Computed values

* an α-In2Se3-type monolayer of In2SeTe2 (Te-In-Se-In-Te from the bottom), uniform polarization reversal at fixed lattice, at the transition state: r2SCAN+rVV10 (remark: not checked against measurements) minimum In–Se distance for 6-fold coordinated In 2.58 Å, d$_{max}$(In–Se) for 6-coordinated In 3.60 Å, minimum In–Te distance for 6-fold coordinated In 2.81 Å, d$_{max}$(In–Te) for 6-coordinated In 2.88 Å